First-principles data

Calculations on Hf2CN4 [No. 164] with PET-OMat-S (machine-learned potential) yield a Hill shear modulus of 35.38 GPa, a VRH Young's modulus of 99.18 GPa, an elastic tensor component C11 of 223.5 GPa, an elastic tensor component C12 of 172.8 GPa, an elastic tensor component C13 of 99.53 GPa and an elastic tensor component C33 of 325.5 GPa. Calculations on PdCoTi4 [No. 123] with MACE-MPA-0 (machine-learned potential) yield a Hill shear modulus of 46.15 GPa, a VRH Young's modulus of 126.2 GPa, an elastic tensor component C11 of 242.3 GPa, an elastic tensor component C12 of 106.8 GPa, an elastic tensor component C13 of 140.8 GPa and an elastic tensor component C33 of 172.4 GPa. Calculations on ScF3 [No. 167] with DFT-PBEsol yield a Hill shear modulus of 30.65 GPa, a VRH Young's modulus of 67.91 GPa, an elastic tensor component C11 of 66.78 GPa, an elastic tensor component C12 of -13.21 GPa, an elastic tensor component C13 of 24.82 GPa and an elastic tensor component C33 of 72.91 GPa. With SevenNet-0 (machine-learned potential), we obtain for BaZn2GaSn [I4mm] (remark: doubtful: it relaxed to a cell whose proportions differ from the given one's by over 8%) a Hill shear modulus of 8.95 GPa, a VRH Young's modulus of 24.84 GPa, an elastic tensor component C11 of 49.81 GPa, an elastic tensor component C12 of 25.81 GPa, an elastic tensor component C13 of 32.83 GPa and an elastic tensor component C33 of 54.26 GPa. With PET-OMat-S (machine-learned potential), we obtain for Y2IrPdC [P4/mmm] a Hill shear modulus of 55.18 GPa, a VRH Young's modulus of 143.4 GPa, an elastic tensor component C11 of 195.3 GPa, an elastic tensor component C12 of 47.50 GPa, an elastic tensor component C13 of 52.54 GPa and an elastic tensor component C33 of 448.9 GPa. With PET-MAD-S 1.6+D3(BJ) (machine-learned potential), we obtain for ordered Mg0.25Cd0.25Zn0.5Te [No. 121] a Hill shear modulus of 18.16 GPa, a VRH Young's modulus of 47.84 GPa, an elastic tensor component C11 of 57.44 GPa, an elastic tensor component C12 of 35.73 GPa, an elastic tensor component C13 of 36.23 GPa and an elastic tensor component C33 of 62.02 GPa. With PET-OMAD-S (machine-learned potential), we obtain for ordered Ba0.75Sr0.25Mg [No. 229] a Hill shear modulus of 9.81 GPa, a VRH Young's modulus of 24.73 GPa, a largest normal-mode wavenumber at the simulation cell's Brillouin-zone center of 158.9 1/cm, a mixing enthalpy with respect to Pmma BaMg and Pmma SrMg of 4.789 meV/atom, a polycrystalline Poisson's ratio ν (Hill average) of 0.261 and a v_L (polycrystal) of 3.055 km s⁻¹. Calculations on PtScP [No. 216] with MACE-MPA-0 (machine-learned potential) yield a Hill shear modulus of 37.48 GPa, a VRH Young's modulus of 103.7 GPa, an elastic tensor component C11 of 185.7 GPa, an elastic tensor component C12 of 128.3 GPa, an elastic tensor component C44 of 44.80 GPa and a polycrystalline Poisson's ratio ν (Hill average) of 0.383. With MACE-MPA-0+D3(BJ) (machine-learned potential), we obtain for RbLi2OCl [P4/mmm] a Hill shear modulus of 16.92 GPa, a VRH Young's modulus of 41.16 GPa, a largest normal-mode wavenumber at the simulation cell's Brillouin-zone center of 408.2 1/cm and a polycrystalline Poisson's ratio ν (Hill average) of 0.216. With MACE-MPA-0 (machine-learned potential), we obtain for CuAg2SiTe4 [No. 121] a Hill shear modulus of 12.11 GPa, a VRH Young's modulus of 33.02 GPa, an elastic tensor component C11 of 48.40 GPa, an elastic tensor component C12 of 33.21 GPa, an elastic tensor component C13 of 36.54 GPa and an elastic tensor component C33 of 55.95 GPa. With DFT-PBEsol, we obtain for ordered Zn0.25Cd0.25Hg0.5Te [No. 111] a Hill shear modulus of 15.55 GPa, a VRH Young's modulus of 41.67 GPa, an elastic tensor component C11 of 56.07 GPa, an elastic tensor component C12 of 37.31 GPa, an elastic tensor component C13 of 36.91 GPa and an elastic tensor component C33 of 55.39 GPa. With PET-OMat-S (machine-learned potential), we obtain for Hf4AlN4 [No. 87] a Hill shear modulus of 69.93 GPa, a VRH Young's modulus of 185.7 GPa, an elastic tensor component C11 of 237.9 GPa, an elastic tensor component C12 of 178.9 GPa, an elastic tensor component C13 of 77.58 GPa and an elastic tensor component C33 of 499.3 GPa. With PET-OMAD-S (machine-learned potential), we obtain for CaO2 [No. 15] a Hill shear modulus of 44.40 GPa, a VRH Young's modulus of 115.2 GPa, a largest normal-mode wavenumber at the simulation cell's Brillouin-zone center of 878.0 1/cm, a polycrystalline Poisson's ratio ν (Hill average) of 0.297, a v_L (polycrystal) of 6.925 km s⁻¹ and a transverse wave speed c_T in a polycrystalline solid of 3.720 km s⁻¹. Calculations on GaAlZnSe2STe [No. 1] with PET-MAD-S 1.6 (machine-learned potential) yield a Hill shear modulus of 26.05 GPa, a VRH Young's modulus of 64.80 GPa, a polycrystalline Poisson's ratio ν (Hill average) of 0.244, a v_L (polycrystal) of 4.118 km s⁻¹, a transverse wave speed c_T in a polycrystalline solid of 2.397 km s⁻¹ and an elastic-constant Debye temperature T_D of 270.4 K. With SevenNet-l3i5 (machine-learned potential), we obtain for Ni5GeAs [P4/mmm] a Hill shear modulus of 52.23 GPa, a VRH Young's modulus of 141.6 GPa, an elastic tensor component C11 of 232.5 GPa, an elastic tensor component C12 of 116.2 GPa, an elastic tensor component C13 of 147.0 GPa and an elastic tensor component C33 of 185.9 GPa. With PET-OMAD-S (machine-learned potential), we obtain for ordered Mg0.2Zn0.8Te0.4Se0.6 [No. 8] a Hill shear modulus of 21.98 GPa, a VRH Young's modulus of 57.83 GPa, a polycrystalline Poisson's ratio ν (Hill average) of 0.316, a v_L (polycrystal) of 4.001 km s⁻¹, a transverse wave speed c_T in a polycrystalline solid of 2.076 km s⁻¹ and an elastic-constant Debye temperature T_D of 235.5 K. With PET-MAD-S 1.6 (machine-learned potential), we obtain for BaAuGa2Al [I-4m2] a Hill shear modulus of 30.00 GPa, a VRH Young's modulus of 76.86 GPa, an elastic tensor component C11 of 106.2 GPa, an elastic tensor component C12 of 19.73 GPa, an elastic tensor component C13 of 45.67 GPa and an elastic tensor component C33 of 93.25 GPa. Calculations on Lu2Ge2O7 [C2/m] with DFT-PBEsol yield a Hill shear modulus of 51.67 GPa, a VRH Young's modulus of 137.7 GPa, a polycrystalline Poisson's ratio ν (Hill average) of 0.333, a v_L (polycrystal) of 5.513 km s⁻¹, a transverse wave speed c_T in a polycrystalline solid of 2.762 km s⁻¹ and an elastic-constant Debye temperature T_D of 387.1 K. With PET-OMat-S (machine-learned potential), we obtain for PtRuLa2Si6 [No. 38] a Hill shear modulus of 57.23 GPa, a VRH Young's modulus of 146.8 GPa, a largest normal-mode wavenumber at the simulation cell's Brillouin-zone center of 405.0 1/cm, a mixing enthalpy with respect to I4mm LaPtSi3 and I4mm LaRuSi3 of -17.32 meV/atom, a polycrystalline Poisson's ratio ν (Hill average) of 0.283 and a v_L (polycrystal) of 5.304 km s⁻¹. With DFT-HSE06, we obtain for Mg4SO3 [No. 38] a Hill shear modulus of 22.29 GPa, a VRH Young's modulus of 61.83 GPa, a largest normal-mode wavenumber at the simulation cell's Brillouin-zone center of 602.3 1/cm, a mixing enthalpy with respect to P42/mnm MgS and P42/mnm MgO of 125.5 meV/atom, a polycrystalline Poisson's ratio ν (Hill average) of 0.387 and a v_L (polycrystal) of 6.936 km s⁻¹. Calculations on ordered In0.5Al0.5P0.5Sb0.5 [No. 17] with DFT-PBEsol yield a Hill shear modulus of 29.46 GPa, a VRH Young's modulus of 75.90 GPa, a polycrystalline Poisson's ratio ν (Hill average) of 0.288, a H_V (empirical estimate) of 4.449 GPa and a v_L (polycrystal) of 4.673 km s⁻¹. Calculations on TiKO3 [No. 12] with DFT-PBEsol yield a Hill shear modulus of 52.14 GPa, a VRH Young's modulus of 135.2 GPa, a polycrystalline Poisson's ratio ν (Hill average) of 0.296, a v_L (polycrystal) of 6.996 km s⁻¹ and a transverse wave speed c_T in a polycrystalline solid of 3.763 km s⁻¹. Calculations on AlZr3C [No. 221] with PET-MAD-S 1.6 (machine-learned potential) yield a Hill shear modulus of 84.72 GPa, a VRH Young's modulus of 208.4 GPa, an elastic tensor component C11 of 273.4 GPa, an elastic tensor component C12 of 56.11 GPa, an elastic tensor component C44 of 71.68 GPa and a polycrystalline Poisson's ratio ν (Hill average) of 0.230. With DFT-PBEsol, we obtain for ZrTeH2 [No. 160] a Hill shear modulus of 60.90 GPa, a VRH Young's modulus of 150.3 GPa, an elastic tensor component C11 of 207.9 GPa, an elastic tensor component C12 of 49.49 GPa, an elastic tensor component C13 of 33.30 GPa and an elastic tensor component C33 of 200.9 GPa. Calculations on ZrSrP2O8 [No. 12] with MACE-MPA-0 (machine-learned potential) yield a Hill shear modulus of 36.86 GPa, a VRH Young's modulus of 91.70 GPa, a polycrystalline Poisson's ratio ν (Hill average) of 0.244, a v_L (polycrystal) of 5.597 km s⁻¹, a transverse wave speed c_T in a polycrystalline solid of 3.257 km s⁻¹ and an elastic-constant Debye temperature T_D of 439.3 K. Calculations on InScS2 [No. 166] with DFT-PBEsol yield a Hill shear modulus of 31.43 GPa, a VRH Young's modulus of 79.06 GPa, an elastic tensor component C11 of 99.73 GPa, an elastic tensor component C12 of 26.39 GPa and an elastic tensor component C13 of 31.76 GPa. Calculations on PtBaTe [No. 194] with PET-OMAD-S (machine-learned potential) yield a Hill shear modulus of 27.39 GPa, a VRH Young's modulus of 71.81 GPa, an elastic tensor component C11 of 129.8 GPa, an elastic tensor component C12 of 76.82 GPa, an elastic tensor component C13 of 34.59 GPa and an elastic tensor component C33 of 68.97 GPa. With PET-OMat-S (machine-learned potential), we obtain for PdNi3Pt4Si4 [No. 121] a Hill shear modulus of 52.08 GPa, a VRH Young's modulus of 143.9 GPa, a largest normal-mode wavenumber at the simulation cell's Brillouin-zone center of 437.2 1/cm, a mixing enthalpy with respect to P4/nmm PtNiSi and P4/nmm PtPdSi of 13.02 meV/atom, a polycrystalline Poisson's ratio ν (Hill average) of 0.381 and a v_L (polycrystal) of 4.729 km s⁻¹. Calculations on Li4OI2 [No. 139] with DFT-PBEsol yield a Hill shear modulus of 17.47 GPa, a VRH Young's modulus of 42.19 GPa, an elastic tensor component C11 of 63.99 GPa, an elastic tensor component C12 of 18.64 GPa and an elastic tensor component C13 of 15.14 GPa. Calculations on Ta2ScLuO8 [No. 3] with PET-OMAD-S (machine-learned potential) yield a Hill shear modulus of 54.07 GPa, a VRH Young's modulus of 142.8 GPa, a largest normal-mode wavenumber at the simulation cell's Brillouin-zone center of 786.3 1/cm, a mixing enthalpy with respect to P2/c ScTaO4 and P2/c LuTaO4 of 12.16 meV/atom, a polycrystalline Poisson's ratio ν (Hill average) of 0.321 and a v_L (polycrystal) of 4.997 km s⁻¹. With PET-MAD-S 1.6+D3(BJ) (machine-learned potential), we obtain for CdHg2Zn3Te6 [P3m1] a Hill shear modulus of 17.86 GPa, a VRH Young's modulus of 47.26 GPa, an elastic tensor component C11 of 70.41 GPa, an elastic tensor component C12 of 30.95 GPa, an elastic tensor component C13 of 28.41 GPa and an elastic tensor component C33 of 85.22 GPa. With PET-OMat-S (machine-learned potential), we obtain for Au3RbSi [No. 160] a Hill shear modulus of 12.56 GPa, a VRH Young's modulus of 35.16 GPa, an elastic tensor component C11 of 102.8 GPa, an elastic tensor component C12 of 62.62 GPa, an elastic tensor component C13 of 40.78 GPa and an elastic tensor component C33 of 62.77 GPa.